Crystal & System & Functional & Remark & Result \\
\hline
amorphous SiO2 with 4.1 OH per nm² & band of the antisymmetric Si-O stretch of OH bonded to Si (mixed with the bend of OH bonded to Si; one mode per cell) at the reacting site before the step O-H* + HfCl4 → O-HfCl3* + HCl, 1.5 nm² cell & PBEsol & such values missed their lab check in r2SCAN+rVV10; one small patch, and a learned potential made the glass & ν̃_harm 1038 cm^-1 \\
hydroxylated monoclinic HfO2(001), with 7.6 bridging OH per nm² & band of the antisymmetric Hf-O stretch of OH bonded to two Hf (4 modes per cell) at the reacting site after the step O-H* + MoO2Cl2 → O-MoO2Cl* + HCl, 1.1 nm² cell & rev-vdW-DF2 & such values missed their lab check in r2SCAN+rVV10; the product may have lower forms; less sure, as it couples to atoms that were held & harmonic vibrational frequency (intensity-weighted average) 509 cm^-1 \\
β-Si3N4(0001) with 6.0 NH2 and 6.0 NH per nm² & band of the antisymmetric stretch of H bonded to two B (one mode per cell) at the reacting site after the step N-H* + B2H6 → N-B2H5* + H2, 1.5 nm² cell & r2SCAN+rVV10 & such values missed their lab check in r2SCAN+rVV10; the product may have lower forms & ν̃_harm 1704 cm^-1; ν̃_harm with H replaced by ²H 1230 cm^-1 \\
hydroxylated α-Al₂O₃(0001) (15.3 bridging OH/nm²) & band of the antisymmetric Al-O stretch of O bonded to two Al and Hf (mixed with the skeletal bend at Hf bonded to Cl and three O; 3 modes per cell) at the reacting site after the step O-H* + (O)2HfCl2* → (O)3HfCl* + HCl (earlier: HfCl4 binds at O-H and loses Cl as HCl, then the grafted group loses Cl as HCl to another O-H), cell covering 1.4 square nanometres & r2SCAN+rVV10 & such values missed their lab check in r2SCAN+rVV10; the product may have lower forms; less sure, as it couples to atoms that were held & harmonic vibrational frequency (intensity-weighted average) 639 cm^-1; ν̃_harm with H replaced by ²H 636 cm^-1 \\
Si(001)-2×1 with adsorbed H on all spectator sites & band of the antisymmetric B-H stretch of BH2 bonded to two Si (one mode per cell) at the reacting site after the step BH3(g) → BH2* + H* (at neighbouring atoms of two dimers in one row (bare Si and bare Si)), cell covering 2.4 square nanometres & rev-vdW-DF2 & the product may have lower forms & ν̃_harm 2585 cm^-1 \\
a-InGaZnO₄ surface at a coverage of 6.9 OH/nm² & band of the Ga-O stretch of OH bonded to Ga (the lower in wavenumber of 2 such; one mode per cell) at the reacting site before the step O-H* + TiCl4 → O-TiCl3* + HCl, cell covering 1.2 square nanometres & r2SCAN+rVV10 & such values missed their lab check in r2SCAN+rVV10; one small patch, and a learned potential made the glass & ν̃_harm 623 cm^-1 \\